Simulation summary

We ran a mean-field microkinetic model on optB88-vdW//rev-vdW-DF2 (worse than guessing on published processes) on the three-pulse thermal ALD process for CoSi2 with Co2(CO)8 first, SiH4 second and H2 third on Si-terminated CoSi2(111) (doses: 10 Pa for 2 s then 100 Pa for 10 s then 100 Pa for 10 s, with 5 s purges) (remark: this model missed its lab check; growth from the precursor alone may be false; the model has no sink for the precursor's carbon, so any that stays limits growth; no growth of CoSi2, with solid SiO2 favoured; that may be false, as this functional puts deposition too far uphill) and found that its net GPC (Co, 200 °C) is 0.00 atoms/nm² and its net GPC (Si, 200 °C) is 0.00 atoms/nm².